First-principles data

Compound & Symmetry & System & Theory & Result \\
\hline
(110)-oriented rock-salt gallium(II) telluride surface & Fm-3m & top layer a half layer of GaTe, then GaTe & r²SCAN & work function Φ 4.5 eV \\
ScSe2 & P-1 & - & HSE & computed monolayer band gap 2.59 eV \\
BaZnOS & Cmcm & (010) surface, ending in S over Ba & r²SCAN & outward relaxation of surface S atoms relative to the slab center -0.01 angstrom \\
(100)-oriented PdGeSeS2 surface & C2/m & top layer S, then S and Pd, from the bulk band edges & r²SCAN+rVV10 & electron affinity χ 4.8 eV \\